formula & space group & case & functional & remark & result & experiment \\
\hline
AlB2-type TaB2 & P6/mmm & (11-20) facet, 9.3 Å film & rSCAN & - & workfunction 4.84 eV & TaB2 (P6/mmm): work function 4.09 eV (298 K) \\
GeHf3Sn2N8 & Pm & - & r2SCAN & doubtful: it includes the strain energy of another functional's geometry & E_f -0.76 eV per atom & - \\
Si2CGe & Pmn2_1 & point defect B_C, 25% B & PBE & - & mean density of states in a window of roughly ±0.4 eV centred on E_F 0.098 states/eV per atom & - \\
Ti5Ge3 & P6_3/mcm & neutral point defect V_Ge, 32-atom cell, Ge-rich & MACE-MPA-0 (machine-learned potential) & - & defect formation energy 3.73 eV & - \\
InGaS2 & Pmn2_1 & - & PBEsol & - & lattice parameter a 3.773 Å; lattice parameter b 4.464 Å; c-axis lattice parameter 10.14 Å & - \\
cubic NbC & - & (001) facet, 6.7 Å film & r2SCAN & - & workfunction 3.52 eV & NbC (Fm-3m): work function 4.02 eV (298 K) \\
ZrHfTi2O8 & P2 & - & PBE & - & calculated energy gap 2.78 eV & - \\
FeCoNi & Imm2 & (100) surface, 4.9 Å film & PBE & - & workfunction 4.28 eV & - \\
MgZnO2 & R-3m & neutral point defect V_O, 28-atom cell, from the pure elements & PBEsol & - & defect formation energy 5.18 eV & - \\
Cd3Se2S & Cc & - & PET-OMAD-S+D3(BJ) (machine-learned potential) & - & maximum phonon frequency at Γ (simulation cell) 285.7 cm⁻¹; mixing energy relative to CdSe and CdS in the F-43m structure 1.983 meV/atom & - \\
Ti2NbN3 & Immm & (010) facet, 8.6 Å film & PBEsol & - & mean density of states in a window of roughly ±0.2 eV centred on E_F 0.523 states/eV per atom & - \\
Nb4C3N2 & C2/m & - & PBEsol & - & mean density of states in a window of roughly ±0.4 eV centred on E_F 0.297 states/eV per atom; mixing energy relative to Nb4N5 and Nb4C5 in the I4/m structure -5.512 meV/atom & - \\
Co4HfZrSi4 & P4/mmm & - & PBEsol & - & C33 350.8 GPa; C44 122.3 GPa; Poisson's ratio ν_H in the Hill approximation 0.260 & - \\
Ge3Si3N8 & Imm2 & neutral point defect V_Si (6-fold site), 28-atom cell, from the pure elements & r2SCAN & doubtful: it includes the strain energy of another functional's geometry & defect formation energy 8.68 eV & - \\
GeSiO4 & Pmn21 & (100) surface, 5.6 Å film & revPBE+D3(BJ) & doubtful: it includes the strain energy of another functional's geometry & surface energy per unit area 1.37 J/m2 & - \\
W3MoSi8 & P2/m & - & AM05 & - & mean density of states in a window of roughly ±0.4 eV centred on E_F 0.131 states/eV per atom & - \\
Hf2TiS3Se3 & P3m1 & - & LDA & doubtful: it includes the strain energy of another functional's geometry & E_f -1.42 eV per atom & - \\
beta-Si3N4 & - & (0001) facet, 7.3 Å film & r2SCAN & - & CBM depth below vacuum 3.78 eV & Si3N4 (amorphous): electron affinity 2.1 eV \\
HfSnS2Se2 & - & nanosheet & WC & - & workfunction 6.19 eV & - \\
CaAlAs & P3m1 & neutral Al vacancy, 27-atom cell, from the pure elements & PET-OMAD-S (machine-learned potential) & - & defect formation energy 0.12 eV & - \\
W2AlGaB2 & C2 & point defect Zn_Al, 1 in 5 & r²SCAN+SOC & - & mean density of states in a window of roughly ±0.4 eV centred on E_F 0.185 states/eV per atom & - \\
LiAgBiNbO6 & R3 & - & PBEsol & doubtful: the gap is so narrow that the bands may be inverted & electron effective mass 1.31 m₀ & - \\
MgCdZn4O6 & P3m1 & neutral point defect V_Zn (site 3 of 4), 36-atom cell, from the pure elements & PET-OMat-S (machine-learned potential) & - & defect formation energy 5.35 eV & - \\
chalcopyrite AgGaS2 & I-42d & Ge substituting for Ga, 1 in 8 & PBE+D3(BJ) & doubtful: it includes the strain energy of another functional's geometry & substitutional energy 1.79 eV & - \\
Ga2AlAsSb2 & P3m1 & point defect Te_Sb (next to 3 Al and 1 Ga), 1 in 8 & PBEsol & - & calculated HOMO-LUMO energy gap ΔE_HL 0.000 eV & - \\
InTe & - & thin (110)-oriented layer, about 11 Å thick & PBEsol & doubtful & mean density of states in a window of roughly ±0.2 eV centred on E_F 0.500 states/eV per atom & - \\
Co2AlO4 & Imma & Cu substituting for Co (4-fold site), 1 in 8 & PBE & doubtful: the moment doesn't fit the electron count, so bands are partly filled on this k-mesh & net spin magnetic moment per cell 2.373 Bohr magnetons; highest spin moment of any atom 2.482 Bohr magnetons & - \\
Ta3Zr3Sn2 & Pmm2 & - & PET-MAD-S 1.6 (machine-learned potential) & - & G_VRH 46.11 GPa; E_Hill 123.1 GPa; maximum phonon frequency at Γ (simulation cell) 217.5 cm⁻¹ & - \\
GaAl3 & P2_1/m & (100) facet, 6.6 Å film & PBEsol+D3(BJ) & - & workfunction 4.28 eV & - \\
SnGe & R-3m & (0001) facet, 21.5 Å film, hydrogen-capped & LDA & - & valence band maximum below the vacuum level 4.30 eV & - \\
TlAlPAs & P3m1 & (11-20) facet, 6.2 Å film & HSE06 & - & calculated energy gap 1.06 eV & - \\
NaVO2 & C2/m & neutral point defect Vac_Na, under +1.5% of biaxial strain in the (001) plane ({0001} on the underlying hexagonal axes), 36-atom cell, from the pure elements & WC & not the ground state; doubtful: it includes the strain energy of another functional's geometry & defect formation energy 0.73 eV & - \\